First-principles data

compound, case, method, remark, IR intensity per cell with the field normal to the surface [km/mol]
α-cristobalite SiO2(101) surface with 4.9 single silanol groups per nm², "band of the Si-O stretch of OH bonded to Si (one mode per cell) at the reacting site after the step O-H* + InMe3 → O-InMe2* + CH4, 1.6 nm² cell", DFT (PBEsol), not checked against measurements; the product may have lower forms, 31